First-principles data

Compound, Space group, System, Theory, Remark, Result
brucite-type H2CoO2, -, -, rMGGAC, -, density of states N(E) averaged over approximately E_F ± 0.2 eV 0.992 states/eV per atom; spin polarisation of the electronic states near the Fermi level -100 %; highest spin moment of any atom 2.768 μB
YRhAl4Ge2, #166, "(11-20) surface plane, 4.1 Å thick film", DFT-HSE06, -, density of states N(E) averaged over approximately E_F ± 0.2 eV 0.189 states/eV per atom
Au2GeSb, #59, "(001) surface plane, 14.8 Å thick film", rev-vdW-DF2, doubtful, density of states N(E) averaged over approximately E_F ± 0.2 eV 0.418 states/eV per atom
MgNbPt2, #123, "(110) surface plane, 8.1 Å thick film", r2SCAN+SOC, -, density of states N(E) averaged over approximately E_F ± 0.2 eV 0.702 states/eV per atom
Pd5Zn2Al, #139, -, DFT-r2SCAN, -, density of states N(E) averaged over approximately E_F ± 0.2 eV 0.273 states/eV per atom
Sc3Ru2IrAl3, #189, -, N12, -, density of states N(E) averaged over approximately E_F ± 0.2 eV 0.754 states/eV per atom
Ag2Cu3, R-3m, "(10-11) surface, 9.4 Å film", DFT-r2SCAN, -, density of states N(E) averaged over approximately E_F ± 0.2 eV 0.268 states/eV per atom
Mn2ZnC, #194, -, DFT-PBEsol, -, density of states N(E) averaged over approximately E_F ± 0.2 eV 0.557 states/eV per atom; spin polarisation of the electronic states near the Fermi level 13.44 %; highest spin moment of any atom 1.848 μB
Sc3Ir2Co, P-3m1, "(10-10) surface, 3.9 Å film", DFT-HSE06, -, density of states N(E) averaged over approximately E_F ± 0.2 eV 0.357 states/eV per atom; spin polarisation of the electronic states near the Fermi level 12.45 %; highest spin moment of any atom 1.698 μB
ZrPd5Zn4, #123, "(110) surface plane, 8.5 Å thick film", DFT-HSE06, doubtful, density of states N(E) averaged over approximately E_F ± 0.2 eV 0.390 states/eV per atom
LaAg2Zn2, -, "(100)-oriented film, ~8 Å thick, indexed on the ordered crystal's axes, outermost Ag replaced by Hg", DFT-PBEsol, doubtful, density of states N(E) averaged over approximately E_F ± 0.2 eV 0.678 states/eV per atom
Y2AuSi2, -, "(100)-oriented film, ~10 Å thick, indexed on the ordered crystal's axes, outermost Y replaced by La", BLYP, -, density of states N(E) averaged over approximately E_F ± 0.2 eV 0.597 states/eV per atom